Relaxed structures from a DFT study of these cases:
- an O vacancy with added 2 H near the interface of monoclinic HfO2(001) on amorphous SiO2
- an O vacancy near the interface of monoclinic HfO2(001) on amorphous SiO2

They can include metastable forms and reference structures, such as a clean host or a free molecule. Learned potentials proposed many of the starting structures, and made any amorphous part.

A periodic cell (H2Hf50O177Si39, charge +1, net moment 1 μB), relaxed in r2SCAN:
268
Lattice="11.4649 0 0 0.1224 11.5557 0 0 0 26.6217" pbc="T T T"
O 0.526 4.093 0.038
O 10.481 1.85 0.088
O 2.875 8.657 0.076
O 7.931 8.856 0.107
O 3.441 11.333 0.089
O 1.173 6.743 0.201
O 6.125 4.176 0.29
O 2.768 2.307 0.501
O 9.638 5.306 0.533
O 0.582 9.32 0.5
O 7.446 0.274 0.599
O 5.462 7.028 0.736
Hf 5.675 11.419 0.655
Hf 3.55 6.796 0.92
Hf 9.988 9.031 0.962
Hf 0.768 2.249 1.204
Hf 7.736 4.513 1.222
Hf 9.114 0.805 1.382
Hf 4.703 3.205 1.367
Hf 2.396 10.109 1.538
Hf 0.123 5.597 1.569
O 3.592 4.92 1.743
Hf 6.812 8.015 1.668
O 1.178 0.327 1.767
O 8.291 2.708 1.795
O 5.839 9.755 1.885
O 10.623 7.372 2
O 5.455 1.463 2.352
O 10.117 10.709 2.39
O 0.898 3.788 2.532
O 7.735 6.184 2.456
O 3.276 8.367 2.557
O 10.8 1.765 2.729
O 8.603 8.688 2.723
O 6.28 4.043 2.811
O 1.651 6.287 2.828
O 3.83 10.976 2.796
O 3.526 2.87 3.219
O 10.315 5.133 3.231
O 8.122 0.573 3.269
O 1.228 9.749 3.264
O 5.871 7.6 3.485
Hf 0.2 0.017 3.636
Hf 7.128 2.31 3.662
Hf 2.606 4.638 3.682
Hf 9.485 6.986 3.699
Hf 4.822 9.369 3.743
Hf 3.962 1.075 4.015
Hf 10.844 3.37 4.136
Hf 1.758 7.95 4.113
Hf 8.654 10.323 4.081
Hf 6.306 5.71 4.155
O 1.921 0.807 4.403
O 8.838 3.05 4.502
O 4.307 5.412 4.469
O 6.641 10.044 4.464
O 11.213 7.575 4.567
O 5.851 1.34 5.025
O 10.531 10.567 5.041
O 1.29 3.654 5.092
O 8.209 5.944 5.116
O 3.629 8.27 5.151
O 11.13 1.484 5.33
O 6.586 3.811 5.375
O 2.046 6.096 5.418
O 8.936 8.403 5.383
O 4.369 10.74 5.375
O 3.578 2.074 5.894
O 1.35 8.992 5.921
O 8.264 11.326 5.919
O 10.481 4.397 5.958
O 5.944 6.623 6.043
Hf 1.575 1.757 6.266
Hf 8.468 4.072 6.33
Hf 10.84 8.634 6.334
Hf 6.276 10.969 6.3
Hf 3.912 6.383 6.361
Hf 9.892 0.43 6.689
Hf 5.302 2.786 6.68
Hf 3.09 9.671 6.738
Hf 0.758 5.079 6.772
Hf 7.69 7.359 6.775
O 2.125 11.466 7.036
O 8.947 2.245 7.134
O 4.354 4.569 7.136
O 6.714 9.138 7.119
O 11.291 6.872 7.243
O 6.184 1.084 7.648
O 10.851 10.294 7.643
O 1.634 3.373 7.705
O 8.56 5.664 7.781
O 3.984 7.976 7.759
O 0.074 1.306 7.939
O 6.999 3.644 7.986
O 2.416 5.941 8.046
O 4.784 10.525 7.997
O 9.325 8.203 8.065
O 8.783 0.076 8.518
O 4.253 2.482 8.511
O 1.977 9.323 8.506
O 11.126 4.714 8.624
O 6.639 7.034 8.679
Hf 7.884 1.873 8.876
Hf 1.06 11.133 8.861
Hf 3.296 4.253 8.967
Hf 5.647 8.781 8.951
Hf 10.219 6.517 9.065
Hf 4.644 0.678 9.232
Hf 0.154 2.9 9.356
Hf 7.085 5.204 9.419
Hf 2.467 7.593 9.448
Hf 9.364 9.848 9.352
O 2.68 0.296 9.633
O 7.327 9.56 9.768
O 9.616 2.436 9.857
O 5.092 4.905 9.866
O 0.5 7.109 9.936
O 11.237 10.123 10.192
O 6.539 0.773 10.263
O 2.007 3.194 10.292
O 8.934 5.386 10.443
O 4.399 7.774 10.37
H 5.019 10.34 10.446
O 0.442 0.99 10.541
O 7.31 3.267 10.517
O 2.835 5.615 10.648
O 9.649 7.897 10.783
O 4.304 1.658 11.042
O 2.115 8.812 11.129
O 8.956 10.922 11.148
O 11.235 3.864 11.254
Hf 2.306 1.189 11.527
O 6.708 6.172 11.537
Hf 9.215 3.581 11.574
Hf 4.708 5.901 11.648
Hf 7.011 10.521 11.552
Hf 0.143 8.237 11.733
Hf 6.11 2.2 11.794
Hf 10.749 11.516 11.829
Hf 3.939 9.403 11.886
Hf 1.549 4.578 12.017
Hf 8.518 6.883 12.337
O 3.104 11.122 12.268
O 5.013 3.864 12.498
O 1.472 6.846 12.593
O 7.701 8.831 12.582
O 11.009 9.821 12.708
O 9.638 1.648 12.789
O 2.533 2.882 12.826
O 7.197 0.685 12.867
O 7.619 3.082 13.033
O 4.026 7.666 13.008
O 0.728 0.621 13.119
O 9.353 4.958 13.071
O 5.481 10.515 13.051
O 10.524 7.043 13.206
O 3.285 5.354 13.292
Si 3.974 3.118 13.545
H 7.367 8.822 13.489
O 4.767 1.601 13.582
Si 8.246 1.71 13.643
Si 2.723 6.852 13.613
O 0.478 4.721 13.659
Si 10.614 5.545 13.957
Si 5.024 0.061 14.221
O 8.059 6.938 14.325
O 1.613 9.797 14.251
Si 0.849 11.265 14.451
O 3.929 11.007 15.043
O 10.799 11.018 15.033
O 3.848 3.474 15.069
O 2.316 7.388 15.085
O 8.198 1.673 15.262
O 6.138 0.242 15.363
O 10.397 5.334 15.544
Si 1.619 8.787 15.539
O 8.967 9.094 15.504
O 1.538 0.404 15.689
Si 8.249 7.636 15.76
O 11.531 8.636 15.942
Si 10.351 9.768 15.983
Si 6.883 1.381 16.227
Si 2.92 11.121 16.292
O 5.991 2.736 16.404
O 6.787 7.846 16.39
Si 4.598 3.582 16.486
O 4.778 5.165 16.731
O 2.453 9.6 16.679
O 9.06 6.887 16.966
Si 10.276 5.827 17.084
O 3.456 0.341 17.529
O 3.544 2.991 17.543
O 0.187 6.538 17.545
O 10.207 10.32 17.474
O 4.59 7.708 17.633
O 7.197 0.778 17.688
Si 6.101 8.312 17.768
O 6.334 9.9 17.837
Si 4.225 6.144 17.907
O 2.649 5.982 18.118
O 10.021 4.683 18.237
Si 3.093 1.689 18.373
O 1.515 1.68 18.677
Si 7.033 11.076 18.706
Si 1.228 6.358 18.766
Si 10.066 10.579 19.052
O 5.026 5.645 19.218
O 6.682 7.693 19.162
O 10.751 0.365 19.423
O 8.47 10.687 19.362
O 1.352 7.718 19.608
O 3.983 1.716 19.7
Si 10.731 4.376 19.702
O 0.676 5.177 19.72
Si 0.398 1.456 19.837
O 10.759 9.371 19.883
O 5.944 11.364 19.859
O 11.037 2.825 19.981
Si 6.174 6.427 20.037
O 7.421 5.461 20.32
O 1.827 10.128 20.442
Si 0.739 8.916 20.476
Si 4.83 0.771 20.691
O 9.824 4.856 20.955
O 1.195 1 21.194
O 5.858 1.699 21.509
O 5.477 6.817 21.458
Si 8.349 5.011 21.567
Si 2.205 11.235 21.583
O 3.812 11.536 21.565
O 5.23 4.188 21.958
O 0.548 8.478 22.03
O 7.759 3.59 22.147
Si 6.256 2.997 22.361
Si 5.036 5.693 22.539
O 8.305 6.181 22.713
O 1.712 10.605 23.017
O 3.541 5.825 23.075
Si 0.74 9.327 23.393
O 5.992 5.819 23.841
O 6.054 2.485 23.895
O 10.769 9.805 23.942
Si 7.382 6.593 23.999
O 10.121 0.7 24.313
O 1.691 4.708 24.343
O 7.105 8.158 24.258
O 11.236 2.987 24.399
Si 3.208 5.185 24.534
O 8.271 10.411 24.486
O 3.521 1.43 24.576
O 1.326 8.396 24.58
O 10.684 5.5 24.751
Si 9.8 10.765 24.787
Si 4.795 2.437 24.885
O 4.117 3.892 24.921
Si 0.32 4.366 25.048
Si 11.083 1.614 25.188
O 8.118 6.018 25.334
Si 7.265 9.414 25.283
O 1.115 1.07 25.663
O 3.45 6.236 25.683
O 5.931 10.2 25.705
Si 9.669 6.215 25.777
Si 2.749 1.098 25.965
O 10.125 7.726 26.002
Si 1.375 8.224 26.179
O 5.204 1.838 26.359
O 9.966 10.774 26.409

A periodic cell (H2Hf50O177Si39, charge -1, net moment 1 μB), relaxed in r2SCAN:
268
Lattice="11.4649 0 0 0.1224 11.5557 0 0 0 26.6217" pbc="T T T"
O 10.493 1.847 0.102
O 0.525 4.096 0.055
O 2.872 8.661 0.089
O 7.932 8.852 0.116
O 3.451 11.337 0.092
O 1.164 6.746 0.203
O 6.148 4.186 0.299
O 2.768 2.314 0.502
O 9.638 5.313 0.533
O 0.58 9.326 0.513
O 7.45 0.272 0.611
Hf 5.676 11.425 0.701
O 5.448 7.041 0.753
Hf 3.539 6.801 0.964
Hf 9.988 9.033 0.987
Hf 0.774 2.251 1.23
Hf 7.751 4.51 1.249
Hf 9.117 0.805 1.407
Hf 4.724 3.212 1.392
Hf 0.126 5.602 1.595
Hf 2.405 10.114 1.558
O 3.608 4.917 1.746
Hf 6.814 8.006 1.692
O 1.19 0.332 1.769
O 8.307 2.705 1.801
O 5.859 9.754 1.898
O 10.623 7.372 2.003
O 5.466 1.458 2.352
O 10.124 10.706 2.391
O 0.907 3.79 2.545
O 7.74 6.184 2.466
O 3.288 8.372 2.563
O 10.807 1.763 2.738
O 8.608 8.686 2.73
O 6.289 4.035 2.822
O 1.679 6.29 2.816
O 3.854 10.98 2.787
O 3.541 2.873 3.224
O 10.323 5.138 3.234
O 8.133 0.574 3.28
O 1.24 9.755 3.265
O 5.879 7.599 3.498
Hf 0.211 0.024 3.659
Hf 7.143 2.315 3.698
Hf 2.617 4.639 3.709
Hf 9.486 6.992 3.731
Hf 4.835 9.374 3.767
Hf 3.974 1.077 4.037
Hf 1.77 7.954 4.138
Hf 8.659 10.32 4.11
Hf 10.855 3.374 4.166
Hf 6.317 5.708 4.19
O 1.935 0.807 4.4
O 8.852 3.058 4.504
O 4.319 5.407 4.475
O 6.65 10.039 4.474
O 11.223 7.575 4.564
O 5.861 1.351 5.022
O 10.543 10.579 5.036
O 1.308 3.661 5.098
O 8.22 5.953 5.121
O 3.644 8.275 5.154
O 11.151 1.494 5.332
O 6.605 3.814 5.386
O 2.061 6.102 5.414
O 8.947 8.412 5.386
O 4.382 10.75 5.372
O 3.589 2.076 5.891
O 1.359 8.996 5.908
O 8.272 11.319 5.927
O 10.495 4.404 5.96
O 5.951 6.613 6.056
Hf 1.589 1.754 6.292
Hf 6.282 10.948 6.342
Hf 8.476 4.084 6.364
Hf 3.921 6.377 6.396
Hf 10.85 8.632 6.357
Hf 9.899 0.441 6.709
Hf 5.316 2.777 6.711
Hf 0.774 5.079 6.802
Hf 7.676 7.383 6.83
Hf 3.11 9.669 6.762
O 2.136 11.466 7.027
O 8.97 2.261 7.125
O 4.375 4.561 7.144
O 6.699 9.138 7.138
O 11.312 6.871 7.239
O 6.203 1.072 7.638
O 10.862 10.296 7.63
O 1.648 3.361 7.706
O 8.564 5.669 7.783
O 3.998 7.982 7.751
O 0.091 1.302 7.94
O 7.015 3.639 7.999
O 2.442 5.92 8.039
O 9.343 8.207 8.046
O 4.781 10.528 7.991
O 8.822 0.103 8.507
O 4.26 2.455 8.507
O 1.95 9.308 8.469
O 11.147 4.706 8.622
O 6.651 7.043 8.712
Hf 7.908 1.891 8.912
Hf 1.078 11.121 8.87
Hf 3.312 4.22 8.996
Hf 10.223 6.521 9.088
Hf 5.603 8.791 9.088
Hf 4.697 0.649 9.259
Hf 0.159 2.892 9.376
Hf 2.49 7.588 9.444
Hf 9.362 9.859 9.357
Hf 7.091 5.215 9.463
O 2.7 0.274 9.629
O 7.355 9.622 9.722
O 9.637 2.433 9.873
O 5.11 4.81 9.883
O 0.522 7.077 9.922
O 6.593 0.86 10.227
O 11.254 10.116 10.186
O 2.015 3.135 10.293
O 4.378 7.46 10.3
O 8.97 5.366 10.418
O 0.453 0.973 10.54
H 5.115 10.605 10.52
O 7.345 3.294 10.55
O 2.802 5.516 10.657
O 9.691 7.896 10.725
O 4.316 1.651 11.052
O 2.108 8.798 11.101
O 8.978 10.964 11.123
H 5.792 8.892 11.225
O 11.254 3.853 11.269
Hf 2.323 1.175 11.519
O 6.723 6.146 11.537
Hf 9.218 3.614 11.601
Hf 4.707 5.879 11.64
Hf 0.136 8.225 11.703
Hf 3.949 9.427 11.738
Hf 7.083 10.364 11.66
Hf 6.138 2.165 11.789
Hf 10.759 11.509 11.826
Hf 1.56 4.549 12.047
O 3.077 11.102 12.263
Hf 8.449 7.013 12.411
O 5.029 3.822 12.519
O 1.462 6.848 12.577
O 7.833 8.834 12.55
O 11.034 9.815 12.704
O 9.655 1.625 12.81
O 2.545 2.855 12.849
O 7.211 0.639 12.88
O 4.029 7.675 12.927
O 0.725 0.645 13.139
O 7.621 3.044 13.052
O 9.372 4.908 13.117
O 5.465 10.473 13.067
O 10.503 7.045 13.195
O 3.29 5.369 13.294
Si 4.002 3.063 13.542
O 4.779 1.556 13.599
Si 8.256 1.671 13.641
Si 2.742 6.881 13.56
O 0.493 4.747 13.691
Si 10.61 5.557 13.958
Si 5.028 0.008 14.218
O 1.614 9.829 14.265
O 8.086 6.862 14.399
Si 0.842 11.284 14.458
O 2.344 7.412 15.047
O 10.794 11.016 15.045
O 3.866 3.461 15.062
O 3.922 11.014 15.073
O 8.201 1.643 15.27
O 6.13 0.206 15.382
Si 1.625 8.788 15.515
O 10.424 5.379 15.566
O 8.962 9.096 15.56
O 1.521 0.41 15.72
Si 8.235 7.643 15.777
O 11.535 8.616 15.921
Si 10.364 9.755 15.982
Si 6.883 1.351 16.217
Si 2.901 11.109 16.3
O 5.994 2.709 16.424
O 6.771 7.844 16.416
Si 4.602 3.557 16.478
O 2.436 9.588 16.689
O 4.778 5.138 16.757
O 9.037 6.899 17.012
Si 10.264 5.856 17.095
O 3.538 2.966 17.534
O 10.267 10.308 17.487
O 3.424 0.308 17.567
O 0.16 6.577 17.601
O 7.204 0.762 17.692
O 4.57 7.692 17.652
Si 6.079 8.306 17.778
Si 4.21 6.126 17.913
O 6.3 9.895 17.87
O 2.631 5.965 18.124
O 10.026 4.688 18.243
Si 3.085 1.677 18.373
O 1.508 1.698 18.699
Si 7.037 11.067 18.707
Si 1.223 6.361 18.787
Si 10.081 10.567 19.052
O 4.995 5.64 19.242
O 6.654 7.693 19.183
O 8.48 10.662 19.35
O 10.747 0.362 19.451
O 1.38 7.709 19.649
O 3.983 1.714 19.701
Si 10.724 4.38 19.705
O 0.672 5.176 19.743
Si 0.391 1.46 19.851
O 10.773 9.366 19.903
O 5.97 11.377 19.883
O 11.023 2.828 19.999
Si 6.148 6.426 20.048
O 7.397 5.458 20.327
Si 0.752 8.915 20.494
O 1.836 10.133 20.456
Si 4.836 0.78 20.693
O 9.809 4.864 20.955
O 1.194 1.005 21.207
O 5.85 1.719 21.517
O 5.463 6.823 21.474
Si 8.336 5.024 21.569
Si 2.21 11.242 21.593
O 3.818 11.544 21.57
O 5.218 4.199 21.981
O 0.561 8.484 22.049
O 7.75 3.606 22.161
Si 6.247 3.01 22.38
Si 5.029 5.704 22.563
O 8.295 6.205 22.703
O 1.721 10.613 23.028
O 3.537 5.842 23.104
Si 0.745 9.338 23.411
O 6.056 2.49 23.909
O 5.998 5.832 23.852
O 10.769 9.821 23.938
Si 7.385 6.614 24.003
O 10.12 0.708 24.326
O 7.097 8.176 24.264
O 11.24 2.989 24.416
O 1.696 4.702 24.361
O 8.272 10.413 24.495
O 3.528 1.442 24.587
Si 3.208 5.195 24.566
O 1.328 8.41 24.596
O 10.693 5.504 24.757
Si 9.801 10.77 24.801
Si 4.801 2.446 24.907
O 4.13 3.905 24.925
Si 0.323 4.368 25.07
Si 11.09 1.613 25.205
O 8.134 6.034 25.321
Si 7.262 9.425 25.306
O 1.123 1.057 25.652
O 3.445 6.243 25.711
O 5.932 10.215 25.722
Si 9.679 6.228 25.785
Si 2.753 1.101 25.977
O 10.131 7.739 25.999
Si 1.372 8.23 26.198
O 5.212 1.851 26.374
O 9.971 10.772 26.415

A periodic cell (H2Hf50O177Si39, charge -2), relaxed in r2SCAN:
268
Lattice="11.4649 0 0 0.1224 11.5557 0 0 0 26.6217" pbc="T T T"
O 10.507 1.839 0.101
O 0.527 4.095 0.058
O 2.878 8.658 0.087
O 7.936 8.847 0.112
O 3.463 11.336 0.084
O 1.167 6.743 0.196
O 6.166 4.188 0.297
O 2.771 2.314 0.491
O 9.641 5.317 0.525
O 0.585 9.325 0.51
O 7.457 0.267 0.608
Hf 5.681 11.424 0.717
O 5.452 7.04 0.755
Hf 3.545 6.8 0.976
Hf 9.994 9.033 0.991
Hf 0.783 2.25 1.237
Hf 7.764 4.509 1.257
Hf 9.123 0.803 1.411
Hf 4.742 3.213 1.397
Hf 0.135 5.602 1.602
Hf 2.417 10.113 1.559
O 3.623 4.913 1.74
Hf 6.823 7.999 1.699
O 1.204 0.333 1.762
O 8.322 2.703 1.795
O 5.871 9.749 1.893
O 10.633 7.372 1.997
O 5.478 1.453 2.344
O 10.134 10.702 2.383
O 0.919 3.788 2.546
O 7.75 6.181 2.468
O 3.302 8.371 2.561
O 10.819 1.76 2.736
O 8.619 8.683 2.724
O 6.299 4.029 2.821
O 1.698 6.288 2.807
O 3.872 10.98 2.773
O 3.553 2.871 3.215
O 10.334 5.138 3.229
O 8.146 0.576 3.274
O 1.252 9.753 3.255
O 5.89 7.598 3.501
Hf 0.225 0.024 3.663
Hf 7.159 2.317 3.707
Hf 2.63 4.636 3.716
Hf 9.499 6.996 3.739
Hf 4.849 9.376 3.774
Hf 3.987 1.075 4.04
Hf 1.787 7.954 4.144
Hf 8.671 10.32 4.115
Hf 10.871 3.375 4.176
Hf 6.327 5.706 4.205
O 1.948 0.801 4.395
O 8.867 3.061 4.497
O 4.33 5.399 4.475
O 6.662 10.048 4.458
O 11.242 7.569 4.558
O 5.871 1.356 5.012
O 10.56 10.585 5.027
O 1.329 3.662 5.097
O 8.235 5.958 5.12
O 3.66 8.277 5.155
O 11.169 1.498 5.327
O 6.622 3.814 5.384
O 2.076 6.104 5.413
O 8.973 8.414 5.376
O 4.393 10.752 5.363
O 3.6 2.078 5.881
O 1.372 9.008 5.889
O 8.288 11.331 5.912
O 10.514 4.408 5.954
O 5.96 6.607 6.059
Hf 1.604 1.751 6.301
Hf 6.296 10.947 6.349
Hf 8.492 4.091 6.372
Hf 3.927 6.371 6.414
Hf 10.868 8.629 6.365
Hf 9.91 0.444 6.71
Hf 5.325 2.774 6.721
Hf 0.795 5.079 6.82
Hf 7.689 7.385 6.843
Hf 3.12 9.667 6.774
O 2.152 11.466 7.026
O 8.995 2.271 7.116
O 6.75 9.144 7.099
O 4.39 4.56 7.152
O 11.332 6.869 7.234
O 6.226 1.078 7.623
O 10.866 10.299 7.618
O 1.659 3.351 7.704
O 8.593 5.658 7.782
O 3.982 7.97 7.753
O 0.102 1.298 7.936
O 7.026 3.642 7.994
O 9.364 8.198 8.039
O 4.82 10.537 7.969
O 2.453 5.91 8.055
O 1.912 9.294 8.44
O 8.835 0.11 8.498
O 4.266 2.446 8.498
O 11.159 4.7 8.621
O 6.679 7.025 8.71
Hf 7.921 1.903 8.906
Hf 1.079 11.113 8.874
Hf 3.323 4.213 9.016
Hf 10.24 6.521 9.093
Hf 5.59 8.761 9.103
Hf 4.707 0.638 9.276
Hf 0.162 2.886 9.383
Hf 9.343 9.859 9.362
Hf 7.098 5.208 9.48
Hf 2.534 7.626 9.487
O 2.701 0.276 9.623
O 7.34 9.625 9.668
H 3.916 9.499 9.81
O 9.646 2.432 9.875
O 5.12 4.782 9.9
O 0.54 7.071 9.922
O 6.619 0.894 10.191
O 11.258 10.104 10.183
O 2.002 3.146 10.292
O 4.438 7.41 10.341
O 8.987 5.366 10.425
O 0.446 0.963 10.538
O 7.358 3.294 10.552
O 2.816 5.507 10.682
O 9.691 7.895 10.716
H 5.12 10.958 10.824
O 4.286 1.746 11.026
O 2.1 8.775 11.129
O 8.962 10.932 11.11
O 11.253 3.848 11.279
Hf 2.324 1.165 11.517
O 6.737 6.085 11.542
Hf 9.215 3.605 11.609
Hf 6.983 10.357 11.585
Hf 4.714 5.86 11.667
Hf 0.146 8.217 11.698
Hf 4.015 9.433 11.719
Hf 6.121 2.16 11.772
Hf 10.737 11.486 11.812
Hf 1.559 4.546 12.059
O 3.086 11.114 12.273
Hf 8.437 7.014 12.379
O 7.703 8.772 12.461
O 5.031 3.807 12.565
O 1.455 6.835 12.596
O 11.016 9.801 12.708
O 9.623 1.595 12.798
O 7.156 0.627 12.867
O 2.53 2.846 12.857
O 4.035 7.677 12.935
O 7.605 3.03 13.048
O 0.695 0.646 13.138
O 9.365 4.88 13.136
O 5.456 10.368 13.134
O 10.493 7.03 13.181
O 3.288 5.37 13.32
Si 3.992 3.017 13.544
O 4.75 1.506 13.582
Si 8.22 1.643 13.618
Si 2.747 6.888 13.561
O 0.487 4.736 13.705
Si 10.602 5.55 13.951
Si 5.129 11.515 14.215
O 1.595 9.838 14.273
O 8.093 6.866 14.39
Si 0.82 11.29 14.453
O 3.844 3.401 15.071
O 2.342 7.423 15.052
O 3.899 10.999 15.095
O 10.777 11.017 15.053
O 8.177 1.615 15.253
O 6.097 0.189 15.393
Si 1.604 8.79 15.511
O 10.421 5.384 15.568
O 8.938 9.105 15.57
O 1.497 0.418 15.723
Si 8.225 7.641 15.765
O 11.511 8.604 15.908
Si 10.35 9.751 15.977
Si 6.866 1.333 16.204
Si 2.868 11.108 16.304
O 5.987 2.698 16.434
O 6.759 7.832 16.409
Si 4.591 3.538 16.471
O 4.757 5.126 16.735
O 2.391 9.592 16.705
O 9.025 6.904 17.012
Si 10.254 5.863 17.089
O 10.269 10.295 17.491
O 3.394 0.304 17.577
O 3.536 2.969 17.551
O 0.145 6.585 17.611
O 4.559 7.681 17.645
O 7.199 0.75 17.685
Si 6.068 8.296 17.767
Si 4.198 6.114 17.894
O 6.289 9.884 17.873
O 2.621 5.958 18.121
O 10.019 4.69 18.24
Si 3.072 1.676 18.376
O 1.495 1.709 18.704
Si 7.031 11.059 18.699
Si 1.215 6.359 18.785
Si 10.075 10.56 19.051
O 4.989 5.623 19.221
O 6.642 7.681 19.174
O 8.473 10.653 19.348
O 10.737 0.359 19.454
O 3.968 1.708 19.707
Si 10.715 4.38 19.699
O 0.666 5.171 19.741
O 1.379 7.704 19.652
Si 0.379 1.46 19.852
O 10.769 9.365 19.911
O 5.966 11.375 19.879
O 11.008 2.826 20.003
Si 6.134 6.412 20.033
O 7.385 5.446 20.317
Si 0.751 8.912 20.494
O 1.833 10.131 20.453
Si 4.832 0.776 20.69
O 9.801 4.868 20.949
O 1.188 1.002 21.206
O 5.848 1.718 21.511
O 5.446 6.811 21.457
Si 8.328 5.026 21.56
Si 2.207 11.241 21.591
O 3.816 11.539 21.571
O 5.212 4.194 21.981
O 0.567 8.48 22.05
O 7.746 3.608 22.157
Si 6.245 3.008 22.378
Si 5.024 5.702 22.56
O 8.288 6.217 22.683
O 1.722 10.611 23.025
O 3.536 5.843 23.107
Si 0.746 9.336 23.412
O 6.003 5.838 23.84
O 6.062 2.484 23.905
O 10.768 9.821 23.927
Si 7.389 6.623 23.994
O 10.126 0.706 24.323
O 7.095 8.182 24.258
O 11.246 2.986 24.418
O 1.705 4.691 24.366
O 8.275 10.412 24.491
O 3.537 1.445 24.584
Si 3.214 5.195 24.573
O 1.332 8.412 24.595
O 10.703 5.503 24.753
Si 9.803 10.768 24.799
Si 4.809 2.446 24.91
O 4.146 3.909 24.915
Si 0.328 4.365 25.074
Si 11.101 1.607 25.205
O 8.147 6.038 25.299
Si 7.264 9.428 25.31
O 1.133 1.042 25.632
O 3.451 6.244 25.714
O 5.936 10.22 25.721
Si 9.688 6.231 25.78
Si 2.759 1.099 25.973
O 10.139 7.743 25.99
Si 1.377 8.229 26.201
O 5.222 1.855 26.373
O 9.979 10.767 26.409
